Calculated properties

Calculations on the reaction Ti(CH3)2Cp2* + H* → Ti(CH3)2(Cp)* + CpH* on Si-terminated TiSi(210) (axes b < c < a) with r2SCAN+rVV10//rev-vdW-DF2 (remark: the same calculation in rev-vdW-DF2 missed its lab check; the path may rise further; only an estimate, as no saddle converged) yield an E_a relative to separately adsorbed reactants of 1.46 eV.

Calculations on an In atom (bonded to 6 O; to 5 O without the defect; 2.54 Å from the defect) at interstitial H (charge +1; as a hydroxyl; nearest metals In at 2.5 Å, In at 2.6 Å, In at 2.6 Å, In at 2.8 Å and In at 3.1 Å) in amorphous In-Ga-Zn oxide (In:Ga:Zn = 10:1:1) with r²SCAN (remark: not checked against measurements; a learned potential made the glass; includes a lasting rearrangement of the glass; without the cell's charged background, about 0.2 eV higher per unit of positive charge; with the core hole its sign may differ) yield an initial-state In 1s core-level shift (CLS) from the mean In binding energy in the defect-free film of -0.06 eV and an initial-state In 1s core-level binding energy shift relative to the same atom in the defect-free structure of -0.02 eV.

With harmonic transition-state theory on optB88-vdW//rev-vdW-DF2, we obtain for the reaction MoO2(acac)2* → MoO2(acac)* + acac* on Mo(110) precovered with 24.0 B per nm² (1.75 nm² cell, acac: acetylacetonate) (remark: the same calculation in rev-vdW-DF2 missed its lab check on clean surfaces' barriers; a ligand has nearly left the adsorbed molecule; the search may have missed a lower arrangement of the layer; the saddle is mainly another motion than the bond's breaking; may be too fast, as any rise to the separated fragments isn't counted) a 200 °C forward rate constant, log10(k/s⁻¹) of 0.6, a 300 °C forward rate constant, log10(k/s⁻¹) of 2.8 and a 400 °C forward rate constant, log10(k/s⁻¹) of 4.4.

Calculations on the band of the Si-O stretch of OH bonded to Si (mixed with the motion of the slab's own bonds; bend of OH bonded to Si; the 2nd highest in wavenumber of 3 such; 2 modes per cell) at the reacting site after the step O-H* + HfCl4 → O-HfCl3* + HCl on α-quartz SiO2(10-10) with a vicinal OH density of 7.6 per nm² (lateral cell size 1.3 nm²) with r2SCAN+rVV10 (remark: such values missed their lab check in r2SCAN+rVV10; the product may have lower forms; less sure, as it couples to atoms that were held) yield a lowest harmonic frequency in the band of 925 cm^-1, a highest harmonic frequency in the band of 939 cm^-1, a harmonic infrared absorption frequency for surface-normal polarisation of 939 cm^-1 and a harmonic vibrational wavenumber for polarisation in the surface plane of 926 cm^-1.

Calculations on one Cl2 molecule in SiO2 glass with six Si atoms per OH group (represented by Si36O75H6) (at one cell's bottleneck, in a ring of 8 Si and 8 O atoms, centred 0.69 Å from the nearest atom of the undisturbed glass, closest contact Cl to H 2.17 Å, at the transition state) with r2SCAN+rVV10 (remark: the glass is a bond-switching model; a lower path may be missing) yield a guest harm. vib. freq. (highest, glass fixed) of 530 cm^-1, an ω_harm of the guest (2nd highest mode, fixed host) of 230 cm^-1, a 3rd highest harmonic eigenfrequency of the guest with the glass immobilised of 210 cm^-1, a 4th highest harmonic vibrational wavenumber of the guest in the rigid glass of 180 cm^-1 and a 5th highest harmonic vibrational wavenumber of the guest in the rigid glass of 150 cm^-1.

With rev-vdW-DF2, we obtain for an ordered monolayer of the thiol C11H22S (R-SH → RS* + ½ H2, R = undec-10-enyl) on (110) face of bare tantalum (3.72 molecules/nm², 2 per cell) (remark: this kind of calculation missed its lab check; such tilts were far too large) an average tail tilt angle from the surface normal of 48 deg.

With r²SCAN, we obtain for H at a vacancy trap on the Si sublattice of pentatitanium trisilicide in P63/mcm (H at a site neighboring 3 Ti) (remark: not checked against measurements) an interstitial H–vacancy binding energy without zero-point correction (positive = attractive) of 0.40 eV and a vacancy trapping energy of interstitial hydrogen with zero-point correction (positive when trapping is favorable) of 0.34 eV.

With HSE, we obtain for aluminum at the hafnium position complexed with titanium at the hafnium position in monoclinic hafnia (charge 0, spin 1/2, about C1 symmetry, nucleus: O with 1 Al at 2.10 Å, 1 Ti at 2.24 Å and 1 Hf at 2.26 Å, with the most spin) (remark: a lower, rearranged state exists) a ¹⁷O HFC principal value A_ii (lowest in magnitude) of 77.9 MHz, a principal component of A(¹⁷O) with the second-largest magnitude of 80.2 MHz, a largest-magnitude principal value of the ¹⁷O hyperfine tensor of -309 MHz and a core correction A_1c to the ¹⁷O Fermi-contact hyperfine coupling of 112 MHz.

With r2SCAN on r2SCAN+rVV10 geometries, we obtain for the reaction Ga-O + H2 → Ga-H + H-O of one molecule with one Ga-O bond in Ga2O3 in the amorphous state (one site chosen for a low-lying TS, d(Ga–O) = 1.79 Å, ∠Ga–O–Ga = 103°, 4 O on the attacked Ga, 2 Ga on the leaving O) (remark: the same calculation in r2SCAN+rVV10 missed its lab check on reaction energies; a learned potential made the glass; other bonds change too; the search is unsure in glasses with a metal; reducing the cations instead may be far more favourable; includes a lasting rearrangement of the glass) an energy of the product minus that of the free molecule plus the empty glass of -0.16 eV.

Calculations on the CoCl2* → CoCl* + Cl* elementary reaction on Si-terminated CoSi2 ((111) facet) with an Cl precoverage of 9.0 per nm² (simulation cell of 1.12 nm² in the surface plane) with harmonic transition-state theory on RPBE//rev-vdW-DF2 (remark: the surface itself rearranges; the layer rearranges into a higher form than its reference, and a lower one may exist; an adsorbed state may be short-lived; the saddle has no imaginary mode on a rigid slab; may include a further rebuilding of the surface; the saddle is mainly another motion than the bond's breaking; the reactant is unbound in this method, so this means little) yield a 200 °C forward rate constant, log10(k/s⁻¹) of 4.2, a 300 °C forward rate constant, log10(k/s⁻¹) of 5.7 and a 400 °C forward rate constant, log10(k/s⁻¹) of 6.7.

Calculations on an O atom (bonded to 2 Ga and 1 Zn; 3.36 Å from the defect) at an O vacancy (charge 0; the missing O was bonded to 2 Ga and 1 Zn; nearest metals Zn at 1.3 Å, Ga at 1.6 Å, Ga at 2.8 Å, Ga at 3.2 Å and Ga at 3.5 Å) in amorphous Ga-Zn oxide (Ga:Zn = 2:1) with LAK on r2SCAN geometries (remark: such values missed their lab check; a learned potential made the glass; includes a lasting rearrangement of the glass) yield a ¹⁷O quadrupolar coupling constant C_Q of -5.07 MHz.

Calculations on the reaction Si-C + HBr → Si-Br + H-C of one molecule with one Si-C bond in amorphous SiOCN with 11% H (modelled as Si40O40N18C10H14) (at one 1.88 Å bond picked as typical, with the attacked Si bonded to 2 O, 1 N and 1 C, and the leaving C to 2 H and 2 Si at angles of 106°, 106° and 129° to the bond) with r2SCAN+rVV10 (remark: this method missed its lab check on reaction energies; the glass is a bond-switching model) yield an energy of the product minus that of the free molecule plus the empty glass of 0.92 eV.

Calculations on H transport along the Σ9 (114) symmetric [1-10]-tilt grain boundary in face-centered cubic Rh with r²SCAN (remark: this method missed its lab check) yield a diffusion barrier of interstitial H along [1-10] of 0.14 eV and a diffusion barrier of interstitial H along [22-1] of 0.60 eV.

With r2SCAN+rVV10, we obtain for the etch step (*Si)SiCl3 + H(g) → *Si• + SiHCl3(g) (H• breaking the last Si-Si back bond; once the site has reacted with 2 Cl2) on Si0.5Ge0.5(100)-2×1 capped with one Cl per dimer atom (Si site with initial bonds d(Si–Cl) = 2.05, 2.06 and 2.06 Å, d(Si–Si) = 2.46 Å, A_cell = 1.22 nm²) (remark: includes the strain of a crowded layer; one random arrangement of the alloy) a zero-point vibrational energy correction to the adsorption energy before reaction of 0.03 eV and a ZPVE correction to ΔE_rxn (separated products relative to separated reactants) of 0.20 eV.

With r2SCAN on r2SCAN+rVV10 geometries, we obtain for a surface O atom (bonded to H and 2 Al; donating an H bond to O; level with the adsorbate-free surface's top heavy atom) beside reacted acetic acid (split into C2H3O2 (on Al) and H (on O)) on bare amorphous Al2O3 (coverage 0.90 per nm²) (remark: one small patch, and a learned potential made the glass; other products may be lower) a Bader effective charge of oxygen in the ground state of -1.54 e and a Bader charge on O in the core-hole state, including the charge of the hole of -0.90 e.

With r2SCAN on HSE06 geometries, we obtain for iron at the gallium position complexed with phosphorus at the nitrogen position in gallium(III) nitride (charge +1, spin 2, about C3v symmetry, nucleus: Fe with 3 N at 1.91 Å and 1 P at 2.22 Å, part of the defect and with the most spin) (remark: may be spin-contaminated) an integrated spin magnetization in the atom's Voronoi volume of 3.394 electrons.

With HSE06 on r2SCAN geometries, we obtain for a Zn atom (bonded to 4 O at 1.97 to 2.09 Å) in amorphous ternary oxide containing gallium and zinc in a mole ratio of 5 to 1 (quenched, defect-free, sample ID 8) (remark: such values missed their lab check; a learned potential made the glass) a ⁶⁷Zn NMR quadrupolar coupling parameter C_Q of 23.3 MHz.

With r²SCAN, we obtain for a free-standing (0001) slab, 0.71 nm thick, of tungsten carbide in P-6m2 (5 atomic layers, W-terminated on both sides, ordered F adlayer of 6.8 atoms/nm² on the top surface) (remark: this method missed its lab check on elements' work functions) a work function Φ averaged over both faces of 4.52 eV.

Calculations on an O atom (in C9H21O6Ti; bonded to C and Ti; accepting an H bond from O; one of 3 alike) of the adsorbed product of the step O-Ti(OiPr)3* + O3 → O-Ti(OiPr)2(OCMe2-OOOH)* (earlier: Ti(OiPr)4 binds at O-H and loses OiPr as iPrOH) on hydroxylated anatase TiO2(001) at a terminal OH coverage of 4.7 nm⁻² (at a coverage of 0.78/nm²) with r2SCAN ΔSCF on r2SCAN+rVV10 geometries (remark: not checked against measurements; the real surface's full reconstruction is left out; the product may have lower forms) yield an oxygen 1s core-level binding-energy shift relative to O bonded to C and Ti in gaseous Ti(OiPr)4 of -0.08 eV and an initial-state part of the O 1s shift (relative to O bonded to C and Ti in gaseous Ti(OiPr)4) of 1.00 eV.

Calculations on a bromine interstitial in palladium in Fm-3m (minimum-energy position, CN = 6 (Br–Pd), via dissociation of HBr into dissolved Br and free H2) with RPBE on rescaled r2SCAN geometries (remark: not checked against measurements; run without spin, though r2SCAN would give the crystal moments; the small cell strains the interstitial, raising its energy) yield an E_sol (no ZPE) of 4.50 eV and an E_sol incl. r2SCAN ZPE of 4.52 eV.

With r2SCAN+rVV10, we obtain for the band of the C-C stretch of CH3 bonded to C (mixed with the N-C stretch of CH2 bonded to C and N; Si-N stretch of N bonded to two C and Si; the lower in wavenumber of 2 such; one mode per cell) at the reacting site after the step Si-H* + Hf(NEtMe)4 → Si-NEtMe* + HfH(NEtMe)3 on dimerized Si(100) slab (2×1 reconstruction, one terminal H per dimer atom) (lateral cell size 1.2 nm²) (remark: the product may have lower forms) a harmonic frequency of 918 cm^-1 and a harmonic wavenumber with deuterium substituted for hydrogen of 764 cm^-1.

Calculations on N at a vacancy trap on the Si sublattice of titanium disilicide in Cmcm (most stable of the nonequivalent Si vacancy sites) with r²SCAN (remark: not checked against measurements) yield a common logarithm of the vacancy content per matrix atom that puts half of the N in N–vacancy complexes at 100 °C of -8.4, a common logarithm of the vacancy content per matrix atom that puts half of the N in N–vacancy complexes at 400 °C of -4.9 and a common logarithm of the vacancy content per matrix atom that puts half of the N in N–vacancy complexes at 800 °C of -3.3.

With one-shot HSE06 on r2SCAN+rVV10 orbitals and geometries, we obtain for an m-ZrO2 (-111) slab in vacuum (P21/c, 6 cation layers) (bare, Ce_Zr doping, 1 per 44 Å² cell, dopants in the topmost cation layer) (remark: not checked against measurements; the k-mesh can miss a band edge) an ionization energy of the surface near the dopants of 7.16 eV, an IE (face away from the dopants) of 7.54 eV, an electron affinity of the surface near the dopants of 2.32 eV, an electron affinity (EA) at the face farther from the dopants of 2.69 eV and a calculated E_g (counting any surface states) of 4.84 eV.

With ωB97M-V//ωB97X-D3(BJ), we obtain for gaseous Ni(OH)(dmap)⁺ (doublet, cation of: (1-dimethylamino-2-propoxo)(hydroxo)nickel) an electronic spin-state splitting E_quartet − E_doublet of 0.41 eV.